Calculated properties

RPBE on r2SCAN geometries run on Si0.5Ge0.5(100)-(2×1), with one Cl on each dimer atom, one impact of a neutral 25 eV Kr atom, incident along the normal, on a line that passes 0.53 Å from Cl 2.0 Å above the top and 1.22 Å from Ge at the top, slab at 0 K, at the moment of the greatest force on the projectile (remark: not checked against measurements; one trajectory, not a mean) finished: potential energy relative to the slab at rest and the projectile at infinity = 9.44 eV
HSE06 ΔSCF on r2SCAN+rVV10 geometries run on fluorinated wurtzite ZnO(10-10) slab, 11.9 F per nm², surface Zn atom (bonded to 3 O and 2 F; 1.4 Å below the adsorbate-free surface's top heavy atom) beside intact adsorbed EtSH, surface concentration Γ = 0.75 nm⁻² (remark: its lab check passed, but had no case like this; the surface is metastable, as it has a lower form; a bond of the surface opens) finished: Zn 2p3/2 binding energy shift relative to the substrate peak = 0.12 eV
HSE06 on r2SCAN geometries run on 4H-SiC (P63mc) with a substitutional Cd concentration of 3.0×10²¹/cm³ (6.25% of C lattice sites), periodic supercell, dopant charge state q = 0, h site next to 4 Si, undoped r2SCAN cell parameters, site point group 3m, SOC not included (remark: not checked against measurements; the structure may be peculiar to so small a cell; another form is close in energy, and other methods may prefer it) finished: calculated gap between occupied and unoccupied bands of the doped supercell at the sampled k-points = 0.381 eV
r2SCAN run on amorphous Ga-Zn oxide (Ga:Zn = 1:5), O atom (bonded to 4 Zn; 3.24 Å from the defect) (the lower in coupling of 2 such) at an O vacancy (charge 0; the missing O was bonded to 4 Zn; nearest metals Zn at 1.5 Å, Zn at 1.5 Å, Zn at 1.9 Å, Zn at 2.4 Å and Zn at 3.4 Å) (remark: such values missed their lab check; a learned potential made the glass) finished: C_Q (e²qQ/h) of ¹⁷O = 1.63 MHz, asymmetry η_Q of the quadrupole coupling tensor = 0.65
HSE06 on r2SCAN geometries run on a-In–Ga–Zn–O with cation ratio In:Ga:Zn = 5:1:3, O atom (bonded to 4 In; 3.54 Å from the defect) at an O vacancy holding one H (charge -1; as H on metal; the missing O was bonded to 2 In and 2 Zn; nearest metals In at 1.6 Å, In at 2.0 Å, Zn at 2.1 Å, Zn at 3.2 Å and Zn at 3.5 Å) (remark: such values missed their lab check; a learned potential made the glass; metals trap two of the electrons, and in HSE06 such forms are almost never as stable as charge +1; the sign means little, as η is near 1) finished: C_Q (e²qQ/h) of ¹⁷O = -2.74 MHz
r2SCAN with HSE06 band edges run on zircon (ZrSiO4), molybdenum in an interstitial position (Mo_i) (remark: a lower state may be missing; an unsure finite-size correction) finished: zero-phonon line (ZPL) for electron capture at q = +3 = 3.58 eV, d_FC (electron capture, initial charge state +3) = 0.94 eV, mean phonon energy E_ph for capture of an electron by the +3 charge state = 76 meV, HR factor S, lower limit (e⁻ capture, charge state +3) = 12.4, classical energy barrier to non-radiative electron capture by the defect in charge state +3 = 1.85 eV, PL FWHM (300 K, electron capture, initial charge +3) = 0.66 eV
r2SCAN-D4//ωB97X-D3(BJ) run on the gas-phase reaction Hf(MeCp)2(CH3)2 + cyclo[CH2SiH2CH2SiH2] → Hf(CH2SiH2CH2SiH2(cyclo[CHCHCHCHC(CH3)]))(MeCp)(CH3)2, second reactant: a molecular model of a carbosilane ring of two Si; surface modeled: a low-k organosilicate (remark: not checked against measurements) finished: 298 K reaction enthalpy = 58.0 kJ mol⁻¹
DD-r2SCAN run on B3 aluminum arsenide, vacancy on the aluminum sublattice next to lanthanum incorporated on the aluminum sublattice (VAl–LaAl), in the lowest-energy configuration along its migration path (remark: not checked against measurements) finished: trace of the relaxation volume tensor for q = -3, E_F at the VBM = 12.3 Å^3, relaxation volume in charge state -3 with the Fermi level at the conduction band minimum = 21.0 Å^3
r2SCAN run on amorphous oxide of In and Ga in the atomic ratio 2:1, O atom (bonded to 2 In and 1 Ga; to 3 In without the defect; 3.18 Å from the defect) at interstitial H (charge -1; as a hydroxyl; nearest metals In at 2.8 Å, In at 2.8 Å, In at 3.0 Å, In at 3.0 Å and In at 3.2 Å) (remark: such values missed their lab check; a learned potential made the glass; metals trap two of the electrons, and in HSE06 such forms are almost never as stable as charge +1; includes a lasting rearrangement of the glass) finished: C_Q (e²qQ/h) of ¹⁷O = 3.81 MHz, asymmetry η_Q of the quadrupole coupling tensor = 0.10
r2SCAN molecular dynamics run on pristine W(110), one impact of a neutral 50 eV Ar atom, incidence angle 75° from the surface normal, impact parameters 1.79 and 1.24 Å to two top-layer W atoms, slab at 0 K (remark: not checked against measurements; one trajectory, not a mean) finished: final count N_broken of broken slab bonds = 0.00
r2SCAN+rVV10 run on (0001)-oriented α-Al2O3 with a hydroxylated surface (15.3 bridging OH sites/nm²), band of the Mo-F stretch of F bonded to Mo (mixed with the Al-O stretch of OH bonded to two Al; one mode per cell) at the reacting site before the step O-H* + (O)2MoF4* → (O)3MoF3* + HF (earlier: MoF6 binds at O-H and loses F as HF, then the grafted group loses F as HF to another O-H), computational cell 1.4 nm² in area (remark: not checked against measurements; less sure, as it couples to atoms that were held) finished: integrated IR absorption intensity per cell, polarised along the surface normal = 0.3 km/mol
HSE06 run on hafnon (hafnium silicate), titanium incorporated on the hafnium sublattice next to phosphorus incorporated on the silicon sublattice (TiHf–PSi), charge -3, spin 1, about C1 symmetry, nucleus: O with 1 Si at 1.61 Å, 1 Hf at 2.06 Å and 1 Ti at 2.24 Å, 2.24 Å from the atom with the most spin finished: site-projected net spin of p character (PAW sphere) = 0.003 electrons
HSE06 run on zincblende indium phosphide (F-43m, #216), Be_i migration, path: the lowest for long-range travel, charge +2 (remark: a rival form or path lies close; the same calculation in r2SCAN missed its lab check) finished: lowest eigenvalue of the saddle-point elastic dipole tensor relative to the orientation-averaged ground state (positive for lattice expansion) = -4.0 eV, ΔP_2 (ΔP_1 ≤ ΔP_2 ≤ ΔP_3), principal values of the saddle-point elastic dipole minus the orientation-averaged ground-state dipole, positive = expansive = -3.1 eV, largest principal value of the saddle-point elastic dipole tensor relative to the orientationally averaged ground-state dipole tensor (positive for lattice expansion) = 4.4 eV
r2SCAN on HSE06 geometries run on wurtzite aluminum nitride (P63mc, #186), strontium incorporated on the aluminum sublattice (SrAl), charge +2, spin 3/2, about Cs symmetry, nucleus: Al with 4 N at 1.85 to 1.94 Å, 1.94 Å from the atom with the most spin, mean of 2 alike (remark: the ground state is unsure) finished: quadrupole coupling constant C_Q(²⁷Al) = 9.04 MHz, spin density integrated over the atom's Voronoi cell = -0.003 electrons
PBEsol run on lone Pb ad-atom on Pt(111) (remark: the same calculation in r2SCAN+rVV10 missed its lab check on metal adatoms) finished: atomic adsorption energy with respect to the isolated atom (negative means binding) = -5.063 eV
LAK on r2SCAN geometries run on amorphous oxide of In and Ga in the atomic ratio 1:2, Ga atom (bonded to 4 O at 1.83 to 1.87 Å) (the lower in coupling of 2 such), defect-free quenched configuration #7 (remark: such values missed their lab check; a learned potential made the glass) finished: C_Q(⁷¹Ga) = 10.5 MHz
LAK on r2SCAN geometries run on a-In–Ga–Zn–O with cation ratio In:Ga:Zn = 10:1:1, O atom (bonded to 4 In at 2.06 to 2.38 Å), defect-free quenched configuration #6 (remark: such values missed their lab check; a learned potential made the glass) finished: C_Q (e²qQ/h) of ¹⁷O = 2.97 MHz
r2SCAN + transition-state theory with a kT/h prefactor run on near-interface Si dangling bond backed by three Si, Al2O3 on Si(001), 0.5 Å into the Si from interface 2, the lower (001) face of Si against Al2O3, total charge 0, reaction: Si-H + H′2 → Si-H′ + HH′ (remark: one path at one site in one model; the same calculation in HSE06 missed its lab check) finished: order of magnitude, log10(k/s⁻¹), of the forward rate with zero-point vibrational energy correction at 125 °C = -19.0, order of magnitude, log10(k/s⁻¹), of the forward rate with zero-point vibrational energy correction at 400 °C = -5.7, zero-point-corrected log10 of the reverse reaction rate in s⁻¹ at 125 °C = -17.6, zero-point-corrected log10 of the reverse reaction rate in s⁻¹ at 400 °C = -4.9
LDA on r2SCAN+rVV10 geometries run on tetragonal P4mm PbZr0.5Ti0.5O3(001) slab between two Ir-terminated IrAl(001) contacts held at the same potential, 17 cation planes thick, ending in (Zr,Ti)O2, ordered alloy, CsCl-type IrAl strained to fit the film, abrupt single-domain model (remark: not checked against measurements; the electrode is strained by up to 5.7%; sensitive to the k-mesh; carriers spilled into the film in r2SCAN+rVV10, so barriers and fields reflect a pinned band edge, not the interface) finished: normal component of the electric field within the film (negative if directed against the polarisation) = -3.4 MV/cm
rev-vdW-DF2//r2SCAN+rVV10 run on Mo(110), with half a layer of O in threefold hollows (2×1), reaction TiCl4 → TiCl3* + Cl* (dissociative adsorption), 1.12 nm² cell (remark: r2SCAN+rVV10 missed its lab check on barriers; a higher saddle may lie on the way; the saddle covers only a later part of the step; the saddle covers only part of the step) finished: backward reaction barrier = 0.40 eV
PBEsol run on cubic rocksalt (B1) AlN with magnesium and tungsten substituting 25% and 8.33% of the cations, respectively, fully relaxed Al32Mg12W4N48 supercell, one special quasi-random structure (remark: not checked against measurements) finished: lattice parameter a = 4.146 Å
r2SCAN run on amorphous oxide of In and Zn in the atomic ratio 2:1, In atom (bonded to 6 O; 3.47 Å from the defect) at interstitial H (charge -1; as H on metal; nearest metals In at 1.8 Å, In at 2.0 Å, Zn at 2.9 Å, Zn at 3.1 Å and In at 3.4 Å) (remark: not checked against measurements; a learned potential made the glass; usually not the lowest form at this charge; without the cell's charged background, about 0.2 eV higher per unit of positive charge; with the core hole its sign may differ) finished: In 1s binding energy shift without final-state effects, relative to the In average in the defect-free film = -0.41 eV, In 1s binding energy shift in the initial-state approximation, relative to the same atom without the defect = -0.15 eV
optB88-vdW//rev-vdW-DF2 run on the reaction Ni(CH2CHCH2)(Cp)* → Ni(CH2CHCH)(Cp)* + H* on Ni/Si-terminated NiSi(111) precovered with 5.2 Cl per nm², 1.16 nm² cell (remark: the same calculation in rev-vdW-DF2 missed its lab check on clean surfaces' barriers; the layer rearranges into a higher form than its reference, and a lower one may exist; the search may have missed a lower arrangement of the layer; the barrier may be too low, as DFT didn't follow the whole path; any barrier to entering the layer is left out) finished: E_TS relative to the gas-phase reactant = -0.11 eV
RPBE at r2SCAN's lattice run on orthorhombic hafnium oxide (HfO2) (Pca21, #29), silicon incorporated on the hafnium sublattice next to carbon incorporated on the oxygen sublattice (SiHf–CO), charge +2, at a 4-fold site of O, C1 symmetry, local vibrational mode: the highest of 3, shared by the defect's C and Si (remark: its lab check passed, but had no case like this; the structure may be metastable in r2SCAN) finished: harmonic vibrational frequency (96-site supercell, single k-point) = 945 cm-1
RPBE run on Y at the Cu(111)/bcc Ta(110) coincidence interface, 1 solute per 0.78 nm², 14:10 surface unit cell match, twist angle 10.2°, Ta strain 3.1% and -2.7% (remark: not checked against measurements; an idealized interface, with no sites tried inside the Ta) finished: solute segregation energy to the lowest-energy site from a substitutional site in bulk Cu (negative if bound) = -0.64 eV
HSE06 on r2SCAN geometries run on amorphous silicon oxycarbide with 9% C and without H, containing one interstitial Ir atom, q = +1 e, Fermi level in mid-gap, arithmetic mean over the global-minimum sites of the cells (remark: not checked against measurements; the glass is a bond-switching model) finished: incorporation energy relative to an isolated Ir atom = -2.95 eV
r2SCAN run on cubic ruthenium aluminide (RuAl) (Pm-3m, #221), vacancy-mediated migration of antimony, starting from Sb_Ru + V_Ru, lowest-energy pair with Sb moved to the Al site (remark: not checked against measurements; an upper bound; activation energies built on it missed their lab check) finished: migration energy for three-dimensional diffusion = 2.82 eV, highest saddle-point energy for solute jumps, relative to the most stable solute–vacancy pair = 1.97 eV
r2SCAN run on ordered Hf0.5Zr0.5O2 (P21, #4), scandium incorporated on the hafnium sublattice (ScHf), chemically ordered alloy finished: closest scandium–oxygen distance, charge state 0 = 2.10 Å, distance of the Sc atom from the lattice site, charge 0 = 0.14 Å
r2SCAN run on a-In–Ga–Zn–O with cation ratio In:Ga:Zn = 2:1:1, O atom (neighbours Ga at 1.91 Å (which has 4 O), Zn at 1.99 Å (4 O), Zn at 2.06 Å (4 O), In at 2.27 Å (5 O); 2.94 Å from the defect) at an O vacancy with one H 2.0 Å away (charge 0; as H on metal; the missing O was bonded to 2 In and 2 Zn; the metals nearest to the vacant site are In at 2.1 Å, In at 2.2 Å, Zn at 2.2 Å, Zn at 2.4 Å and Zn at 3.4 Å) (remark: not checked against measurements; a learned potential made the glass; it may ionize in a larger cell; this form is never the stable one in HSE06) finished: ¹⁷O isotropic hyperfine coupling constant = -76.7 MHz, ¹⁷O hyperfine tensor eigenvalue closest to zero = -68.1 MHz, oxygen-17 principal hyperfine parameter A of intermediate magnitude = -68.4 MHz, largest-magnitude ¹⁷O A-tensor principal component = -93.4 MHz
r2SCAN-D4//rev-vdW-DF2 run on solid Al2(hmds)2(Me)2(NH2)2, molecular solid in P21/c, primitive cell of 2 formula units, assumed to pack like the corresponding gallium compound (remark: the same calculation in rev-vdW-DF2 missed its lab check on differences between like compounds; melting and decomposition are ignored; this method overstates metal-organics' vapor pressures, on average over tenfold; a very soft mode may overstate the entropy and pressure) finished: decimal logarithm of the saturated vapour pressure in Pa at 25 °C = -4.0, decimal logarithm of the saturated vapour pressure in Pa at 125 °C = 1.9, decimal logarithm of the saturated vapour pressure in Pa at 175 °C = 3.9, decimal logarithm of the saturated vapour pressure in Pa at 225 °C = 5.5, T_sub(P_vap = 1 Torr) = 402 K
r2SCAN with a full core hole run on amorphous oxide of Ga and Zn in the atomic ratio 5:1, O atom (neighbours Ga at 1.79 Å (which has 4 O), Zn at 1.96 Å (4 O), Zn at 1.99 Å (4 O), Zn at 2.38 Å (5 O)), no defects, quench #6, broadening = 1 eV, energy calibrated to expt. ZnO peak (remark: not checked against measurements; a learned potential made the glass) finished: σ_peak of the O K-edge absorption (single peak) = 1.12 Mb
r2SCAN run on 4H-silicon carbide, magnesium incorporated on the silicon sublattice next to boron incorporated on the silicon sublattice (MgSi–BSi), both on k sites of Si, spin moment 2 μB in charge state +1 and 3 μB in charge state 0 (remark: the spin is unsure; a lower electronic state was found; one charge would lose its carrier to a band; such barriers missed their lab check, and real ones can be far lower) finished: classical thermal barrier for hole capture from the 1D configuration-coordinate model, starting charge state 0 = 0.11 eV